r2SCAN with spin–orbit coupling predicts that electrons in Ni3Ga7 (Im-3m) (remark: The undoped crystal's own electrons and holes change the coefficient by 10 μV/K or more up to 10²¹ per cm³ at 300 K, up to 10²¹ at 600 K and up to 10²¹ at 900 K, and the second set's often at heavier doping and lower temperature too. Those values hang on the overlap, and on giving electrons and holes the same relaxation time. HSE06 gives these bands no gap) has a S at carrier concentration 1e+18 cm⁻³ and T = 900 K of -10 μV/K, a S at carrier concentration 1e+19 cm⁻³ and T = 900 K of -10 μV/K, a S at carrier concentration 1e+20 cm⁻³ and T = 900 K of -10 μV/K and a S at carrier concentration 1e+21 cm⁻³ and T = 900 K of -8 μV/K.

HSE06 with spin–orbit coupling gives n-type carriers in Ba2MgSeO6 (Fm-3m, No. 225) a S at carrier concentration 1e+18 cm⁻³ and T = 900 K of -501 μV/K, a S at carrier concentration 1e+19 cm⁻³ and T = 900 K of -306 μV/K and a S at carrier concentration 1e+20 cm⁻³ and T = 900 K of -131 μV/K.

r2SCAN with spin–orbit coupling predicts that free holes in ordered Mg0.25Hg0.75S (P-43m, No. 215) (remark: The undoped crystal's own electrons and holes change the coefficient by 10 μV/K or more up to 10¹⁹ per cm³ at 900 K, and the second set's often at heavier doping and lower temperature too. Those values hang on the gap, and on giving electrons and holes the same relaxation time. r2SCAN usually makes a gap too narrow. HSE06 gives these bands a gap of 1.36 eV) has a S at carrier concentration 1e+18 cm⁻³ and T = 900 K of 177 μV/K, a S at carrier concentration 1e+19 cm⁻³ and T = 900 K of 548 μV/K, a S at carrier concentration 1e+20 cm⁻³ and T = 900 K of 364 μV/K and a S at carrier concentration 1e+21 cm⁻³ and T = 900 K of 175 μV/K.

r2SCAN with spin–orbit coupling predicts that n-type carriers in Li2ZnSnS4 (Pc, No. 7) has a S at carrier concentration 1e+18 cm⁻³ and T = 900 K of -633 μV/K, a S at carrier concentration 1e+19 cm⁻³ and T = 900 K of -437 μV/K, a S at carrier concentration 1e+20 cm⁻³ and T = 900 K of -258 μV/K and a S at carrier concentration 1e+21 cm⁻³ and T = 900 K of -126 μV/K.